Simulation summary

RuIrNi4Al2C (P4/mmm) by r²SCAN -> density of states within about 0.4 eV of the Fermi level 0.609 states/eV per atom
ScTaPd6 (Cmmm, No. 65) by optPBE-vdW -> density of states within about 0.4 eV of the Fermi level 0.531 states/eV per atom
Ti3Ag3Au (Cmmm, No. 65), (010) in-plane biaxial strain of -2.4% by r²SCAN -> density of states within about 0.4 eV of the Fermi level 0.515 states/eV per atom, spin polarisation near the Fermi level 10.38 %, largest spin moment on one atom 0.842 μB, mean in-plane stress, positive in tension -3.058 GPa
RuTiTaO6 (P4_2nm, No. 102), (001) in-plane biaxial strain of -0.5% by PBEsol -> density of states within about 0.4 eV of the Fermi level 0.342 states/eV per atom, spin polarisation near the Fermi level -47.78 %, largest spin moment on one atom 0.738 μB, energy relative to the unstrained cell 0.707 meV/atom, mean in-plane stress, positive in tension -1.815 GPa
CaHgGe (Pnma, No. 62) by LDA (VWN) -> density of states within about 0.4 eV of the Fermi level 0.296 states/eV per atom
MgSn3 (P4/mmm) by LDA -> density of states within about 0.4 eV of the Fermi level 0.475 states/eV per atom
CuWSe4 (P2/c, No. 13) by PBEsol -> density of states within about 0.4 eV of the Fermi level 0.565 states/eV per atom
CdI2-type FeBr2 (P-3m1, No. 164), ↑↑↓ by HSE06 (remark: doubtful: the run may have ended in a false, metastable or unconverged electronic or spin state) -> density of states within about 0.4 eV of the Fermi level 0.709 states/eV per atom, spin polarisation near the Fermi level -14.75 %, energy relative to the parallel start 103.3 meV per Fe atom
MnFe6Al5 (Cmmm, No. 65), (001) in-plane biaxial strain of -2% by PBEsol -> density of states within about 0.4 eV of the Fermi level 1.197 states/eV per atom, spin polarisation near the Fermi level -16.16 %, largest spin moment on one atom 1.751 μB, energy relative to the unstrained cell 9.155 meV/atom, mean in-plane stress, positive in tension -6.369 GPa
Al3Se2S (C2/m, No. 12), C2/m-type ordering by r²SCAN -> density of states within about 0.4 eV of the Fermi level 0.377 states/eV per atom, energy relative to the Immm order 2.019 meV/atom
SnHg4S5 (P3m1, No. 156) by PBEsol -> density of states within about 0.4 eV of the Fermi level 0.129 states/eV per atom
Sc2IrNi2Pt (C2/m, No. 12) by LDA -> density of states within about 0.4 eV of the Fermi level 0.886 states/eV per atom